PBEsol predicts that rhombohedral Ta3Mo4 in R3m, No. 160 has an energy of formation of -0.14 eV per atom.